DFT results

DFT-PBE gives Ge2SiN4 (Cc) a computed smallest valence-to-conduction band gap at the same k-point of 2.604 eV.
DFT (LDA) gives Hf3ZrO8 (P-42m) (remark: without LO-TO splitting) a highest phonon wavenumber at q = 0 (without LO–TO splitting) of 728 1/cm.
DFT-PBE gives SnTe2O6 (Pa-3) a ΔHf of -1.24 eV/atom.
PET-OMat-S (machine-learned potential) gives Hf3ScTi4Si8 (Pm) (+1.6% biaxial strain in the (001) plane) a strain energy of 7.455 meV per atom and an average in-plane stress (σxx + σyy)/2 (tensile > 0) of 4.450 GPa.
DFT-PBE gives LuGa2AlO6 (R3) a CBM effective mass of 0.30 m0.
DFT-HSE06 predicts that GaAlAs2 (P3m1) has a computed E_gap of 1.84 eV.
DFT-PBE predicts that HfZrO4 (P2_1/m) (remark: doubtful) has a harmonic mean of the directional hole effective masses of 1.633 m0.
DFT-PBEsol gives Li3AlH6 (R-3) a static dielectric constant of 9.2.
PET-MAD-S 1.6 (machine-learned potential) predicts that Ti4Si3Ge (P2/m) has a lowest zone-center optical phonon frequency (negative if imaginary) of 62.80 1/cm.
DFT-PBEsol predicts that RuNiSi2 (P4/mmm) (at 6 GPa) has a cell parameter a of 2.884 Å, a unit cell dimension c of 5.473 Å, a density ρ of 7.879 g cm⁻³, an avg. NN distance rNN of 2.433 Å, a shortest Si nearest-neighbour distance of 2.410 Å and a longest center-to-vertex distance in the Si coordination polyhedron of 2.905 Å.
MACE-MPA-0 (machine-learned potential) gives Mg2CdZn3O6 (P3m1) an average volume per atom of 13.0 Å³/atom.
DFT-PBEsol predicts that HfZr2N3 (P-3m1) has a ΔHf of -1.98 eV/atom.
DFT-r2SCAN gives SnSi3 (P2_1/m) (on the lattice of GeSi3) a lowest zone-center optical phonon frequency (negative if imaginary) of -71.48 1/cm.
revPBE+D3(BJ) predicts that SnSi3O8 (C2) (-2.4% biaxial strain in the (001) plane) has a computed smallest valence-to-conduction band gap at the same k-point of 3.670 eV.
DFT-PBE gives AgFeO2 (Cmcm) (+1% uniaxial strain along [100]) a longest center-to-vertex distance in the O coordination polyhedron of 2.101 Å and an avg. transverse strain εT of -0.236 %.
DFT-PBEsol predicts that CdZnSSe (P3m1) (+1.5% biaxial strain in the (0001) plane) has a harmonic mean of the directional hole effective masses of 0.293 m0, a strain energy of 3.020 meV per atom and an average in-plane stress (σxx + σyy)/2 (tensile > 0) of 1.513 GPa.